[GGA-PBEsol] diffusion of the interstitial F along the coincidence interface of Al3Sc(111) with Ti-terminated TiN(111), 1:4 lattice match, 0° rotation, strains of -3.4% and -3.4% in TiN (remark: the same calculation in r2SCAN missed its lab check; an idealized interface): segregation energy from the same defect in bulk Al3Sc (negative if bound) = -0.54 eV